Calculated properties

| crystal | space group | case | functional | remark | result |
|---|---|---|---|---|---|
| gallium zinc oxide (amorphous, 1 Ga per 1 Zn) | - | H atom (of a hydroxyl; nearest O at 0.970 and 2.51 Å; its O has Ga at 1.95 Å (which has 3 O), Zn at 2.05 Å (4 O)) at interstitial H (charge -1; as a hydroxyl; nearest metals Ga at 2.5 Å, Zn at 2.6 Å, Zn at 2.7 Å, Ga at 2.7 Å and Ga at 3.6 Å) | HSE06 on r²SCAN geometries | such values missed their lab check, which had only other elements; a learned potential made the glass; metals trap two of the electrons; includes a lasting rearrangement of the glass | NQCC C_Q for ²H 0.291 MHz; EFG asymmetry parameter η 0.05 |
| interstitial O atom in the vicinity of the a-Al₂O₃/a-InGaZn₄O₇ interface | - | distance to interface 1 = 5.1 Å, in a-Al₂O₃, CN(Al) = 3 at q = 0, CN(Al) = 3 at q = -2 | HSE06 | one site in one model; the defect moves or rebonds away from this site; not converged with the cell's size; this method missed its lab check | (-1/-2) charge transition level above the VBM of amorphous InGaZn₄O₇ 1.95 eV; Ec − E(-1/-2), amorphous InGaZn₄O₇ 0.52 eV; (-1/-2) charge transition level above the VBM of amorphous Al₂O₃ 2.09 eV; Ec − E(-1/-2), amorphous Al₂O₃ 3.34 eV |
| SiH₂(GeH₃)-GeH₃ + H₂O₂ reaction in water (Si–Ge bond oxidation, cluster model of SiGe) | - | 1 M etchant, 4 extra explicit solvent waters, competing path to the lowest found, oxidation in multiple steps | ωB97M-V/SMD//B3LYP-D4 | this method missed its lab check; ωB97M-V's barriers for Ge and SiGe are far above those from measured etch rates | Gibbs free energy of activation ΔG‡ at 25 °C for the greatest climb from the reactants or any previously reached minimum 136.5 kJ mol⁻¹ |
| cubic yttrium oxide | Ia3̄ | substitutional N on the O site next to substitutional N on the O site, minimum-energy configuration at every charge state | DD-r²SCAN | depends on the cell's size; its two charges lie on unlike sites or axes; not checked against measurements | ε(4+/3+) − Ev 1.35 eV; pressure coefficient of ε(+4/+3) − EV -16 meV/GPa; d[EC − ε(+4/+3)]/dP 45 meV/GPa |
| 4H-SiC | P63mc | vanadium (V, which isn't a vacancy) on Si's site next to interstitial C, 4H polytype, charge +2, spin 1/2, on the quasi-cubic site of Si, about Cs symmetry, nucleus: C with 1 C at 1.46 Å, 3 Si at 1.91 to 2.17 Å and 1 V at 2.13 Å, 2.13 Å from the atom with the most spin | r²SCAN on HSE06 geometries | - | net spin within the atom's Voronoi cell 0.057 electrons |
| freestanding (001)-oriented monoclinic ZrO₂ (P21/c) thin film with a thickness of 6 cation layers | - | (2×1) surface supercell, unpassivated, 1 Ta_Zr + 1 N_O per 54 Å², dopants in the subsurface (second) cation layer | r²SCAN+rVV10 | this method missed its lab check | segregation energy from the film center, negative if favorable -0.190 eV per Ta |
| indium zinc oxide (amorphous, 1 In per 3 Zn) | - | In atom (bonded to 6 O; 3.49 Å from the defect) at interstitial H (charge -1; as H on metal; nearest metals Zn at 1.7 Å, Zn at 1.8 Å, Zn at 2.4 Å, Zn at 3.0 Å and Zn at 3.3 Å) | r²SCAN | not checked against measurements; a learned potential made the glass; it may ionize in a larger cell; usually not the lowest form at this charge; without the cell's charged background, about 0.2 eV higher per unit of positive charge; with the core hole its sign may differ | In 1s BE shift (initial state only) vs. mean In BE of the defect-free film -0.04 eV; initial-state ΔBE(In 1s) vs. the same atom without the defect -0.03 eV |
| gas-phase reaction Ru(OH)Cl(CO)₃ + H₂O → Ru(OH)₂(CO)₃ + HCl | - | - | collision-limit rate theory on PBE0-D3(BJ)//ωB97X-D3(BJ) | the same calculation in ωB97M-V missed its lab check on rates; no saddle was found, and the real rate may be far lower | upper limit to log₁₀ k at 100 °C (high-pressure limit, k in cm³ molecule⁻¹ s⁻¹) -22.0; upper limit to log₁₀ k at 200 °C (high-pressure limit, k in cm³ molecule⁻¹ s⁻¹) -19.3; upper limit to log₁₀ k at 300 °C (high-pressure limit, k in cm³ molecule⁻¹ s⁻¹) -17.5; upper limit to log₁₀ k at 400 °C (high-pressure limit, k in cm³ molecule⁻¹ s⁻¹) -16.2 |